monoclinic HfO2 (P21/c), Ca on Hf's site next to Nb on Hf's site, charge 0, spin 1/2, about C1 symmetry, nucleus: O with 3 Hf at 2.04 to 2.19 Å, 2.79 Å from the atom with the most spin | r2SCAN on HSE06 geometries (remark: this charge is never the stable one) | net spin on the atom (in its Voronoi cell) 0.053 electrons
4H-SiC, Mg_Si-P_Si pair, 4H polytype, charge +1, spin 1, on the quasi-cubic site of Si and the quasi-cubic site of Si, about C1 symmetry, nucleus: C with 4 Si at 1.88 to 1.90 Å, 2.88 Å from the atom with the most spin | r2SCAN on HSE06 geometries | net spin on the atom (in its Voronoi cell) 0.078 electrons
ordered Hf0.5Zr0.5O2 (Pc, #7), Al_Zr-W_Hf pair, polar orthorhombic phase, Hf and Zr in alternate (001) planes, charge -1, spin 1, about C1 symmetry, nucleus: Hf with 7 O at 2.05 to 2.25 Å, 3.53 Å from the atom with the most spin | PBEsol on HSE06 geometries | net spin on the atom (in its Voronoi cell) 0.004 electrons
zinc-blende GaP, N_P-V_Ga pair, charge -2, spin 1/2, about C1 symmetry, nucleus: P with 3 Ga at 2.34 to 2.37 Å, with the most spin | DD-PBE0 on HSE06 geometries | net spin on the atom (in its Voronoi cell) 0.364 electrons
rutile SnO2 (P42/mnm), Mo on Sn's site, charge +1, spin 1/2, about D2h symmetry, nucleus: Mo with 6 O at 1.94 to 1.99 Å, part of the defect and with the most spin | hybrid DFT (HSE06) | net spin on the atom (in its Voronoi cell) 0.831 electrons | net s spin on the atom (in its PAW sphere) 0.005 electrons | net d spin on the atom (in its PAW sphere) 0.773 electrons | net f spin on the atom (in its PAW sphere) 0.001 electrons